Calculated properties

BaGa4Se7 in Pc, on the r2SCAN+rVV10 structure
functional: G0W0@r²SCAN
calculated energy band gap: 3.10 eV
experiment: band gap 2.64 eV